First-principles data

1. NH adsorbed on α-cristobalite SiO2(101) with 4.9 single silanols per nm², coverage 0.61 per nm², reacted: NH2 (with H from the surface, on O): r2SCAN+rVV10 (remark: this method missed its lab check; other products may be lower) energy change on reactive adsorption of the gas-phase molecule (negative if exothermic) -1.95 eV
2. HfI4 adsorbed on hydroxylated monoclinic HfO2(-111), with 2.3 terminal OH and 2.3 bridging OH per nm², coverage 0.76 per nm², reacted: split into HfI3 (on Hf and O) and I (on Hf), 1 Hf-I bond opened: HSE06-D3//r2SCAN+rVV10 (remark: not checked against measurements; other products may be lower) energy change on reactive adsorption of the gas-phase molecule (negative if exothermic) -3.95 eV